Calculated properties

Gd2MoO6 [C2/c], at 600 K by r2SCAN => 50% thermal conductivity accumulation frequency 52 1/cm, 90% thermal conductivity accumulation frequency 291 1/cm
LaYO2(CN2) [P3m1] by r2SCAN (remark: signs depend on the cell's orientation) => clamped-ion electro-optic coefficient r22 0.30 pm/V, clamped-ion electro-optic coefficient r51 0.14 pm/V, clamped-ion electro-optic coefficient r13 0.18 pm/V, clamped-ion electro-optic coefficient r33 0.28 pm/V